First-principles data

the reaction H2* → 2 H* on Ru(10-15) precovered with 1.8 chd per nm², 1.69 nm² cell, chd: 1,3-cyclohexadiene
functional: r2SCAN+rVV10//rev-vdW-DF2
remark: the same calculation in rev-vdW-DF2 missed its lab check on clean surfaces' barriers; an adsorbed state may be short-lived; it may split as it lands
forward activation barrier from the adsorbed reactant: 0.00 eV

monoclinic gallia, O vacancy complexed with Ca replacing Ga, Ga site: 4-fold O coordination, mean distance 1.84 Å, O site: 3-fold Ga coordination, mean distance 1.91 Å, net moment 1 μB (q = +2) and 0 μB (q = +1), metastable geometry for q = +1
functional: HSE06
(+/2+) CTL above the VBM: 0.52 eV
(+/2+) CTL below the CBM: 3.69 eV

amorphous ternary oxide containing indium and gallium in a mole ratio of 3 to 1, In atom (bonded to 6 O; 3.65 Å from the defect) at an O vacancy (charge 0; the missing O was bonded to 3 In and 1 Ga; nearest metals Ga at 1.6 Å, In at 2.0 Å, In at 2.3 Å, In at 2.7 Å and Ga at 3.4 Å)
functional: HSE06 on r2SCAN geometries
remark: such values missed their lab check, which had only other elements; a learned potential made the glass; it may ionize in a larger cell
QCC C_Q for In-115: -188 MHz

decomposition of *HCOOH to *HCO and *OH on CH$_{2}$CHCHCH$_{2}$-modified Mo(110) (CH$_{2}$CHCHCH$_{2}$ coverage 1.8 nm⁻²), simulation cell of 1.12 nm² in the surface plane
functional: optB88-vdW//rev-vdW-DF2
remark: the same calculation in rev-vdW-DF2 missed its lab check on clean surfaces' barriers; the layer has a lower arrangement that the search missed; any barrier to entering the layer is left out
TS energy vs. gas-phase reactant: -1.53 eV

bare wurtzite ZnO(10-10), Cl atom (in BCl2; bonded to B) of reacted BCl3 (split into BCl2 (on O and Zn) and Cl (on Zn)), coverage 0.75 per nm²
functional: r2SCAN on r2SCAN+rVV10 geometries
remark: other products may be lower
Bader atomic charge q(Cl) in the electronic ground state: -0.69 e
Bader charge of Cl with the core hole (hole charge included): 0.04 e
increase in the adsorbate's Bader electron population with the core hole (an overestimate of the charge transfer): 0.20

nickel monoaluminide [Pm-3m], Ca replacing Al, chemical potentials bounded by the elemental phases or spontaneous vacancy formation, competing compounds not considered
functional: RPBE on r2SCAN geometries
remark: not checked against measurements
solution energy of Ca under Ni-rich conditions, relative to bulk Ca: 1.38 eV
solution energy of Ca under Al-rich conditions, relative to bulk Ca: 2.42 eV

an extra Sb atom in amorphous Ru72B28, relaxed from the largest voids, mean over sites
functional: r²SCAN
remark: a learned potential made the glass
atoms-in-molecules (AIM) charge on Sb in its relaxed site: 0.51 e
V$_{Bader}$(Sb) at the energy minimum: 16.3 Å³
Sb magmom, relaxed site: 0 μB
relaxed NN distance around Sb: 2.53 Å

decomposition of *HCOOH to *HCO and *OH on CH$_{2}$CHCH$_{2}$-modified Rh(211) (CH$_{2}$CHCH$_{2}$ coverage 2.8 nm⁻²), simulation cell of 1.07 nm² in the surface plane
functional: r2SCAN+rVV10//rev-vdW-DF2
remark: the same calculation in rev-vdW-DF2 missed its lab check on clean surfaces' barriers; an adsorbed state may be short-lived; the layer rearranges into a higher form than its reference, and a lower one may exist; the slab's lower magnetic state isn't used
reverse reaction barrier with respect to separately adsorbed products: 1.07 eV

rearranged form of amorphous Al2O3 with F, then modified (O replaced by 2 F: 1.8 per nm²), recoil ejection of AlF from the surface, AlF given 13.15 eV along the outward surface normal as one unit, bound by 1 Al-O and 3 Al-F bonds, Al 1.46 Å beneath the top atom, 1.11 nm² cell, T = 0 K, one MD run, leaving fragment counted as the kicked atoms and any ligands that stayed on them, without those that detached
functional: r2SCAN molecular dynamics
remark: a learned potential made the glass
Δz of the departing fragment at 100.76 fs: 3.55 Å
Δz of the departing fragment at 121.87 fs: 4.05 Å

bare TiO$_{2}$(110) (rutile), reaction H2S → SH* + H* (dissociative adsorption), 1.15 nm² slab cell
functional: rev-vdW-DF2//r2SCAN+rVV10
remark: not checked against measurements; sensitive to the slab's thickness
adsorption energy before reaction (negative if bound): -0.73 eV
ΔE$_{rxn}$ from the separated reactants to the product: -0.85 eV

amorphous ternary oxide containing indium and gallium in a mole ratio of 1 to 1, O atom (bonded to 2 In and 2 Ga at 1.92 to 2.17 Å), quenched sample no. 6, free of defects
functional: r²SCAN
remark: such values missed their lab check; a learned potential made the glass; the sign means little, as η is near 1
oxygen-17 quadrupolar coupling C_Q: -1.88 MHz
asymmetry η$_{Q}$ of the quadrupole coupling tensor: 0.91

reaction 5 Mo(CO)6(g) + 3/2 Si2Cl6(g) + 9/2 H2(g) → Mo5Si3(s) + 30 CO(g) + 9 HCl(g)
functional: ωB97M-V with measured sublimation enthalpies and rev-vdW-DF2's formation energy of the solid
remark: this method missed its lab check
enthalpy of reaction at 298 K: 14.28 eV

ordered Hf$_{0.5}$Zr$_{0.5}$O$_{2}$ [Pc], Ta replacing Hf complexed with F replacing O, polar orthorhombic phase, Hf and Zr in alternate (001) planes, charge -1, spin 1/2, on the O site with 2 Hf and 2 Zr at a mean 2.19 Å, about C1 symmetry, nucleus: O with 1 Hf at 2.09 Å, 1 Ta at 2.09 Å and 1 Zr at 2.13 Å, 2.09 Å from the atom with the most spin
functional: r2SCAN on HSE06 geometries
remark: this charge is never the stable one
¹⁷O NQCC: 2.39 MHz
Voronoi atomic spin population ρ: 0.066 electrons

chlorine transfer to the surface (AlCl3* → AlCl2* + Cl*) on θ-CuAl2(001) with Al termination and an initial I adatom density of 6.8 nm⁻², lateral cell area: 1.46 nm²
functional: rev-vdW-DF2
remark: this method missed its lab check on clean surfaces' barriers; the saddle has no imaginary mode on a rigid slab; the surface itself rearranges; the layer rearranges into a higher form than its reference, and a lower one may exist; any barrier to entering the layer is left out
TS energy vs. gas-phase reactant: 0.26 eV

gas-phase dissociative ionization e⁻ + Si(NMe2)(OMe) → Si(OMe) + NMe2⁺ (rearranged) + 2 e⁻
functional: CCSD(T)//ωB97X-D3(BJ)
remark: not checked against measurements
0 K thermochemical threshold energy: 9.75 eV

GaN(0001) with F at three quarters of a monolayer relative to top Ga, after HF adsorption of 1.9 per nm², reaction HF(g) → HF(surface, split or whole), lateral cell area of 1.05 nm²
functional: rev-vdW-DF2//r2SCAN+rVV10
remark: not checked against measurements; a rebuilt layer, which a real surface needn't reach; the polar slab has an unscreened field
mean energy of reaction for building up this coverage from zero: -1.41 eV
mean differential reaction energy over the coverage step from 1.0 per nm² to this coverage: -1.77 eV

Cu [Fm-3m], V-O pair (V on Cu's site and interstitial O), 108-site supercell, 3.01 Å apart, sharing 3 host neighbours, O beside 6 Cu
functional: r²SCAN
nearest O–Cu separation: 1.96 Å

molybdenum substituted for silicon at the coincidence interface between silicon-terminated CoSi$_{2}$(111) and beta-Si$_{3}$N$_{4}$(0001), solute in place of Si, 0.7 Å away from the interface plane, areal density one solute per 0.49 nm², 4:1 cell matching, rotation angle 0°, Si$_{3}$N$_{4}$ in-plane strains of -1.2% and -1.2%
functional: r²SCAN
remark: not checked against measurements; an idealized interface, with no sites tried inside the Si3N4; depends on the coverage, as the cell is narrow
energy change on moving the solute from a substitutional site in bulk CoSi$_{2}$ to the segregation site: 0.49 eV

the aqueous cleavage of the Si-Si bond of SiH(SiH3)2-SiH3 (a cluster model of silicon) by water, 1 further explicit water, in pure water, direct path with no adduct
functional: ωB97M-V/SMD//B3LYP-D4
remark: this method missed its lab check; the change with temperature is unreliable; a structure keeps a stray imaginary mode
ΔG‡ at 80 °C (maximum rise in G from the reactants or any prior minimum): 170.5 kJ/mol
log10 of the per-bond transition state theory rate in s⁻¹ at 80 °C in pure H2O: -12.4
ΔG‡ at 160 °C (maximum rise in G from the reactants or any prior minimum): 181.5 kJ/mol
log10 of the per-bond transition state theory rate in s⁻¹ at 160 °C in pure H2O: -8.9

α-cristobalite SiO$_{2}$(101) surface with 4.9 single silanol groups/nm², reaction La-O-H* + Zr(NMe2)4 → La-O-Zr(NMe2)3* + HNMe2 (next cycle's ligand exchange; following O-H* + LaCp3 → O-La(C5H5)2* + CpH and then O-La(C5H5)2* + H2O → O-La(C5H5)(OH)* + CpH and then O-La(C5H5)(OH)* + H2O → O-La(OH)2* + CpH; the grafted La is bonded to two O and two OH of the surface), periodic cell with a 1.63 nm² cross section
functional: r2SCAN+rVV10
remark: includes a rearrangement of the surface; other bonds change too; the starting surface has a lower form
ΔZPE_ads (pre-reaction state): 0.06 eV

amorphous In-Zn oxide (In:Zn = 5:1), nearest metal to an H on metal at interstitial H (charge -1)
functional: HSE06 on r2SCAN geometries
remark: such values missed their lab check; a learned potential made the glass; some sites include a lasting rearrangement of the glass; most sites probably have a lower form
mean absolute ⁶⁷Zn quadrupolar coupling constant C_Q over 5 sites where that atom is Zn: 16.4 MHz
minimum magnitude of the ⁶⁷Zn quadrupolar coupling constant C_Q over 5 sites where that atom is Zn: 12.4 MHz
max abs(C_Q) of ⁶⁷Zn over 5 sites where the atom is Zn: 20.3 MHz
SD (1σ) of abs(C_Q) for ⁶⁷Zn over 5 Zn sites: 3.3 MHz

Ru$_{2}$Al$_{3}$ [I4/mmm], Ga diffusion by exchange with a vacancy, Ru-site substitutional–vacancy pair, vacancy also on the Ru site
functional: RPBE on r2SCAN geometries
remark: the same calculation in r2SCAN missed its lab check; an upper bound
activation energy of diffusion at a fixed vacancy concentration: 2.67 eV

boron nitride [F-43m], C replacing B complexed with C replacing B, charge -1, spin 1/2, about C1 symmetry, nucleus: B with 4 N at 1.47 to 1.58 Å, 2.86 Å from the atom with the most spin
functional: r2SCAN on HSE06 geometries
remark: this charge is never the stable one
nuclear quadrupole coupling constant of ¹¹B: -0.90 MHz
Voronoi atomic spin population ρ: 0.006 electrons

titanium [P6$_{3}$/mmc], La diffusion by exchange with a vacancy, Ti-site substitutional–vacancy pair, vacancy also on the Ti site
functional: optB86b-vdW on r2SCAN geometries
remark: not checked against measurements
E$_{m}$ in the (001) plane: 1.19 eV
upper bound on the migration barrier for three-dimensional diffusion: 1.25 eV
highest saddle-point energy for solute jumps, relative to the most stable solute–vacancy pair: 1.19 eV
binding energy of the solute–vacancy pair (positive values mean binding): 1.11 eV

clean Ge(111)-(2×2) with adatoms, neutral Ga atom on Ge's site, 1.66 nm² slab cell
functional: r2SCAN+rVV10
mean length of the Ga atom's bonds to the host (in an adatom's place): 2.63 Å
mean length of the Ga atom's bonds to the host (in the top atomic layer (a site that bears an adatom)): 2.56 Å
mean Ga–host bond distance, first atomic layer (threefold site): 2.39 Å
mean Ga–host bond length d$_{avg}$ at a site in the second atomic layer: 2.46 Å
d$_{mean}$ of the Ga–host bonds, Ga in the 3rd atomic layer: 2.41 Å
average bond length between a Ga atom in the sixth atomic layer and its host neighbors: 2.43 Å

MoSi2 [I4/mmm], K on Mo's site
functional: r²SCAN
remark: not checked against measurements; may not be converged with the cell's size
solution energy of K relative to bulk K and bulk Mo: 9.06 eV

rhombohedral LaAlO3 [R-3c], interstitial N
functional: r²SCAN
remark: the guest may have taken a host atom's site
d$_{min}$(N–Al), q = -3: 1.89 Å

amorphous ternary oxide containing gallium and zinc in a mole ratio of 2 to 1, O atom (bonded to 2 Ga and 1 Zn; 2.88 Å from the defect) at an O vacancy holding one H (charge -1; as H on metal; the missing O was bonded to 3 Ga; nearest metals Ga at 1.5 Å, Ga at 2.0 Å, Zn at 2.7 Å, Ga at 2.8 Å and Zn at 3.4 Å)
functional: HSE06 on r2SCAN geometries
remark: such values missed their lab check; a learned potential made the glass; metals trap two of the electrons
oxygen-17 quadrupolar coupling C_Q: 4.66 MHz

water attack on cluster-modeled TiO$_{2}$ (Ti(OH)$_{3}$-OTi(OH)$_{3}$) with Ti-O bond rupture in aqueous solution, hydrolyzed in pure water, 6 more waters included explicitly
functional: ωB97M-V/SMD//B3LYP-D4
remark: this method missed its lab check; the metal has fewer neighbors than in many solids, so may react far more easily than its film; the metal may hold too few waters; ωB97M-V's barriers on metals are below measured ones; forms with a further bridge, which can be much lower, were left out
gas-phase electronic energy term in the Gibbs free energy barrier ΔG‡ at 25 °C: 62.4 kJ/mol
continuum solvation contribution to ΔG‡ at 25 °C: -32.6 kJ/mol
zero-point correction to the Gibbs free energy barrier at 25 °C: -0.1 kJ/mol
ΔH$_{therm}$ contribution to ΔG‡(25 °C): -3.5 kJ/mol
entropic barrier −TΔS‡ at 25 °C: 7.2 kJ/mol

indium gallium zinc oxide [P2/m], W replacing In complexed with Mg replacing Zn, Ga and Zn ordered in rows, charge +1, spin 1, on the In site with 6 O at a mean 2.19 Å, about C1 symmetry, nucleus: Ga with 5 O at 1.86 to 2.16 Å, 3.6 Å from the atom with the most spin
functional: r2SCAN on HSE06 geometries
remark: sensitive to the k-mesh; rough, as it's sensitive to the k-mesh; the isotropic part lacks core polarization; in a test radical the isotropic part was over 25% off the all-electron value
⁶⁹Ga isotropic hyperfine coupling: 15.0 MHz
axial hyperfine coupling constant b of ⁶⁹Ga (with A∥ = a + 2b): 0.70 MHz

H/Ge(001)-(2×1), H-covered everywhere but the reaction site, reaction GeCl3* + H* → GeCl2* + HCl(g) (elimination from an adsorbed fragment; the group's Cl leaves with the other site's H) at neighbouring atoms of two dimers in one row (Ge-GeCl3 and Ge-H), 2.56 nm² slab cell
functional: HSE06-D3(BJ)//r2SCAN+rVV10
remark: not checked against measurements; the path's product lies well above the lowest
ΔE$_{rxn}$ (separated products): 2.37 eV
reaction energy to the adsorbed products, before desorption: 2.06 eV
energy of desorption of the gaseous product: 0.30 eV

w-aluminium nitride, H at an interstitial site complexed with Ca replacing Al, charge +1, spin 1/2, about C1 symmetry, nucleus: Al with 4 N at 1.86 to 1.90 Å, 1.9 Å from the atom with the most spin
functional: PBEsol on HSE06 geometries
remark: the isotropic part lacks core polarization
isotropic ²⁷Al HFCC: -19.6 MHz
b(²⁷Al) = (A$_{∥}$ − A$_{iso}$)/2: 0.47 MHz